First-principles data

crystal  symmetry  case  method  remark  result
first intermediate in the aqueous cleavage of the Si-N bond of Si(NH2)F2-NHSiH3 (a cluster model of silicon nitride) by HF with H3PO4  -  3 further explicit waters, etchant at 1 mol/L, its parts already together, associative path; at this point: adduct  B3LYP-D4/C-PCM  -  Si–N distance to the leaving group 1.706 Å; d(Si–O) of the new bond 1.685 Å; angle between the newly formed bond and the leaving-group bond 124 deg
(111)-twinned MnP-type NiSi with Si replaced by Ti at the twin boundary  -  2.63 solute atoms per nm²  LAK + Landauer transport  the same calculation in r2SCAN missed its lab check on pure metals' clean boundaries; the solute changed the boundary's structure; may not be converged  additional specific resistance due to the solute 0.47 fΩ m²; RA 2.09 fΩ m²; mean electron reflection probability 56.0 %; Landauer conductance per unit area 0.2674 ×10¹⁵ S/m²
beta-Si3N4  P6_3/m  point defect Re_Si, charge +1, spin 1, about Cs symmetry, nucleus: Si with 4 N at 1.71 to 1.76 Å, 2.93 Å from the atom with the most spin  HSE  -  spin density integrated over the atom's Voronoi cell 0.012 electrons; local s-channel spin population (PAW-sphere projection) 0.005 electrons; atomic p spin population ρp (PAW sphere) 0.006 electrons; integrated d spin density inside the atomic PAW sphere 0.003 electrons
As dangling bond (back-bonds to one As, one Ga and one In) near Al2O3 on In0.5Ga0.5As(001) with an As-terminated surface  -  1.4 Å into the In0.5Ga0.5As from interface 2, the lower As-terminated (001) face of In0.5Ga0.5As against Al2O3, total charge 0, reaction: among the atoms of As• + H2S, a step that forms As-S  r2SCAN+rVV10  one path at one site in one model; a more direct path may be much lower; a doubtful saddle; no saddle lies above both ends; not checked against measurements  ΔETS vs. DB⁰ + H2S(g) -0.54 eV
Zn-doped AlSb (F-43m, 6.25% of Al sites substituted, 1.1×10²¹ cm⁻³)  -  periodic array of neutral dopants, at the undoped r2SCAN+rVV10 lattice, no spin-orbit coupling  r²SCAN  the same calculation in HSE06 missed its lab check  calculated doped-minus-undoped band gap difference using the host-like band edges -0.046 eV
bare Ru(0001)  -  band of the skeletal bend at C bonded to O, two Ru and W (mixed with the W-C stretch of C bonded to O and W; the 2nd highest in wavenumber of 3 such; one mode per cell) at the reacting site after the step W(CO)6 → W(CO)5* + CO*, 1.0 nm² cell  GGA-PBEsol  such values missed their lab check in r2SCAN+rVV10; the product may have lower forms  harmonic wavenumber 389 cm-1
a-InGaZnO (In:Ga:Zn = 1:3:6)  -  O atom (bonded to 1 Ga and 3 Zn at 1.86 to 2.03 Å), defect-free, quenched sample 6  r²SCAN  such values missed their lab check; a learned potential made the glass  ¹⁷O quadrupole coupling constant (C_Q) 2.94 MHz; EFG tensor asymmetry 0.69
GaAl3P4  P-43m  point defect W_Ga, an ordered alloy  r²SCAN  this charge state isn't settled  d_min(W–P), q = 0 2.38 Å; W off-site displacement, q = 0 0.01 Å
α-cristobalite SiO2(101) with 4.9 single silanols per nm²  -  band of the O-H stretch of weakly hydrogen-bonded OH bonded to Si and Zn (one mode per cell) at the reacting site after the step Zn-O-H* + Hf(NMe2)4 → Zn-O-Hf(NMe2)3* + HNMe2 (earlier: ZnMe2 binds at O-H and loses Me as CH4, then H2O replaces the grafted group's Me with OH, releasing CH4), 1.6 nm² cell  GGA-PBEsol  not checked against measurements; the product may have lower forms  out-of-plane IR intensity per cell 4.3 km/mol
Pd  Fm-3m  Br trapped at a vacancy, vacancies in equilibrium, under 1 bar each of HBr and H2, if no compound forms  r2SCAN+rVV10 on rescaled r2SCAN geometries  not checked against measurements; run without spin, though r2SCAN would give the crystal moments  log10 of the equilibrium concentration of dissolved Br in atoms per host atom at 100 °C -24.8; log10 of the equilibrium concentration of dissolved Br in atoms per host atom at 400 °C -15.4; log10 of the equilibrium concentration of dissolved Br in atoms per host atom at 800 °C -10.9
face-centered cubic Ag  -  silver-vacancy-assisted migration of silver-site tin, path: the lowest for long-range travel  GGA-PBEsol  a rival form or path lies close; this method missed its lab check  lowest eigenvalue of the saddle-point elastic dipole tensor relative to the orientation-averaged ground state (positive for lattice expansion) -0.2 eV; middle principal value of the elastic dipole difference between the transition state and the orientational average of the ground state, positive for expansion 0.7 eV; largest principal value of the saddle-point elastic dipole tensor relative to the orientationally averaged ground-state dipole tensor (positive for lattice expansion) 6.1 eV
Si-N cleavage reaction in silicon nitride wet etching by aqueous OH⁻ (model cluster Si(OH)3-NHSiH3)  -  6 further explicit waters, etchant at 1 mol/L, associative path  ωB97M-V/SMD//B3LYP-D4  this method missed its lab check; the change with temperature is unreliable; ωB97M-V's Si-N barriers are far below those from measured etch rates  activation free energy at 80 °C (largest rise from the reactants or any earlier minimum) 65.3 kJ/mol; log10 of the Eyring rate constant per bond (s⁻¹) at 80 °C and 1 M etchant 3.2
ferroelectric LiTaO3  R3c  point defect Fe_Li  HSE  -  d_min(Fe–O), q = 0 2.08 Å; Fe off-site displacement, q = 0 0.30 Å
Cl-passivated Ge(111) slab, one Cl per top Ge atom, with 3.2 Cl per square nanometre adsorbed on it  -  removal of one surface atom as GeCl3(g), 1.25 nm² cell  r2SCAN+rVV10  not checked against measurements; a rebuilt layer, which a real surface needn't reach; an upper bound  energy of removal at the most favourable site found, using surface ligands where any are needed 2.42 eV
HfF4(100)  -  ligand transfer F* + AlCl(CH3)2 → Cl* + AlF(CH3)2, which hands Cl to a top Hf atom (originally bonded to 6 F; already with 1 Cl in place of as many F), 1.52 nm² cell  r2SCAN+rVV10  the saddle may be that of another motion  Cl-Hf separation at the saddle point (bond formed in the reaction) 2.41 Å; Al-F separation at the saddle point (bond formed in the reaction) 1.77 Å; aluminum-chlorine distance in the transition-state geometry, for the bond that breaks 3.84 Å; ω_imag at the TS, lower bound on its absolute value 36 cm-1
RuO2  P4_2/mnm  P trapped at a vacancy of O  RPBE on rescaled r2SCAN geometries  not checked against measurements; run without spin, though r2SCAN would give the crystal moments  base-10 logarithm of the number of vacancies per host atom needed to bind half of the phosphorus atoms at 100 °C -22.7; base-10 logarithm of the number of vacancies per host atom needed to bind half of the phosphorus atoms at 400 °C -12.7; base-10 logarithm of the number of vacancies per host atom needed to bind half of the phosphorus atoms at 800 °C -8.0
Co  Fm-3m  A step (close-packed, with a square microfacet) on the (111) surface, unreconstructed, one layer high, from the vicinal (557) surface with terraces 12.0 Å wide  RPBE on rescaled PBEsol geometries  the same calculation in r2SCAN+rVV10 missed its lab check  ledge formation energy per edge repeat unit 425 meV; step line energy 169.2 meV/Å
reaction of Ti(N(CH3)2)4 with SiH2Cl2 in the gas phase to give TiH(N(CH3)2)3 and SiHCl2N(CH3)2  -  -  PW6B95-D3(BJ)//ωB97X-D3(BJ)  not checked against measurements  ΔH_rxn at 298 K 18.5 kJ/mol
Pd2Si  P-62m  sodium diffusing by the vacancy mechanism, on Pd's site, paired with a vacancy of Pd  RPBE on r2SCAN geometries  not checked against measurements; activation energies built on it missed their lab check  barrier to migration parallel to the (001) plane 1.01 eV; upper limit on the migration energy for diffusion in all three dimensions 1.50 eV; highest saddle-point energy for solute jumps, relative to the most stable solute–vacancy pair 0.17 eV
non-crystalline In-Zn oxide of metal composition In:Zn = 5:1  -  O atom (bonded to 3 In and 1 Zn at 1.98 to 2.28 Å), defect-free, quenched sample 5  r²SCAN  such values missed their lab check; a learned potential made the glass  ¹⁷O quadrupole coupling constant (C_Q) 1.58 MHz; EFG tensor asymmetry 0.70
MgSiO3 (amorphous)  -  reaction Si-O + HCl → Si-Cl + H-O of one molecule with one Si-O bond, at one 1.62 Å bond picked as typical, with the attacked Si bonded to 4 O, and the leaving O to 1 Si and 2 Mg at angles of 97° and 129° to the bond  rev-vdW-DF2 on r2SCAN+rVV10 geometries  the same calculation in r2SCAN+rVV10 missed its lab check on reaction energies; a learned potential made the glass; other bonds change too; the search is unsure in glasses with a metal; the molecule splits at another bond first  E(product) − E(empty glass) − E(free molecule) 2.37 eV
the reaction Rh(acac)2* → Rh(CH3C(O)CHC(CH2)O)(acac)* + H* on Rh(100)  -  acac: acetylacetonate  rev-vdW-DF2  this method puts whole depositions too far uphill  surface reaction energy ΔE, each adsorbate in its own cell -0.38 eV
the gas-phase dissociative electron attachment e⁻ + Nb(SiMe3)Cl4 → NbCl4 + SiMe3⁻  -  -  PBE0-D3(BJ)//ωB97X-D3(BJ)  not checked against measurements  0 K thermochemical threshold energy 0.85 eV
pristine Ir(111)  -  ordered monolayer of the carboxylic acid C13H26O2 (R-COOH → RCOO* + ½ H2, R = dodecyl)  rev-vdW-DF2  this kind of calculation missed its lab check  packing density with the lowest energy per molecule among 3.93, 4.49 and 5.24 4.49 molecules/nm²
(001) silicon with a Si4O5N2 overlayer  -  Si dangling bond (backed by three Si, a centre of the Pb family) with added SH near the interface, 0.9 Å into the Si from interface 1  r²SCAN  one site in one model; one charge is only metastable; a lower structure may be missing; the passivant also bonds to other atoms; the same calculation in HSE06 missed its lab check  ε(+1/0) − E_VBM, Si -1.68 eV
Zr  P6_3/mmc  dissolved Zn  optB86b-vdW on r2SCAN geometries  the same calculation in r2SCAN missed its lab check on differences between solutes  activation energy for vacancy-mediated diffusion at equilibrium, referenced to the most stable site 2.96 eV
bare Cu(100)  -  S atom (bonded to H and C, and to 2 Cu of the surface) of intact adsorbed EtSH, coverage 0.99 per nm²  r2SCAN ΔSCF on r2SCAN+rVV10 geometries  not checked against measurements  core-level S 2p3/2 binding-energy shift (relative to S bonded to H and C in gaseous EtSH, after adding the adsorbate-free surface's work function) -0.55 eV; initial-state part of the S 2p3/2 shift (relative to S bonded to H and C in gaseous EtSH, after adding the adsorbate-free surface's work function) 2.63 eV; final-state (screening) part of the S 2p3/2 shift (relative to S bonded to H and C in gaseous EtSH, after adding the adsorbate-free surface's work function) -3.18 eV
2H-stacked MoS2 (P63/mmc) in which rhenium substitutes for 4.17% of the molybdenum atoms (impurity density 7.7×10²⁰ cm⁻³)  -  bulk layered crystal, periodic array of neutral dopants, at the undoped r2SCAN+rVV10 lattice, no spin-orbit coupling  LAK on r2SCAN+rVV10 geometries  not checked against measurements  conduction valley energy at K relative to the CB edge, undoped host 0.039 eV; shift on doping of the K conduction valley relative to the conduction band minimum -0.014 eV
second transition-state structure of Si-N bond rupture in aqueous Si(NHSiH3)2(NH2)-NHSiH3 (Si₃N₄ cluster) by HF with added H3PO4  -  3 further explicit waters, etchant at 1 mol/L, its parts already together, associative path; at this point: H transfer  ωB97M-V/SMD//B3LYP-D4  -  Si-N WBO (bond to leaving group) 0.62; intrinsic atomic orbital (IAO) charge on the Si center 1.75 e; leaving-nitrogen IAO charge -1.09 e
cubic Dy2O3  -  point defect Au_i  r2SCAN with HSE06 band edges  a lower state may be missing; the carriers may be the host's own; an unsure finite-size correction; such peaks were too low in GaN  Eem (radiative e⁻ capture, initial charge +3) 2.94 eV
tmeda adsorbed on Co/Si-terminated CoSi2(110)  -  tmeda: tetramethylethylenediamine  optB88-vdW//rev-vdW-DF2  the same calculation in rev-vdW-DF2 missed its lab check  adsorption energy E_ads (negative = bound) -1.61 eV; formation energy E_f with respect to gaseous CH4, NH3 and H2 4.10 eV
6-atom antimony nucleus on the clean RuAl(110) surface  -  lowest form found, unreacted with the surface  GGA-PBEsol  the same calculation in r2SCAN+rVV10 missed its lab check  average adatom–adatom binding energy per atom of the cluster, isolated-adatom reference (positive = attractive) 0.06 eV; detachment energy of one atom to an isolated adatom 0.10 eV; per-atom atomisation energy of the adsorbed cluster into gas-phase atoms, leaving the clean slab 4.66 eV; splitting energy into 4-atom + 2-atom adsorbed clusters 0.09 eV; splitting energy into 3-atom + 3-atom adsorbed clusters 0.25 eV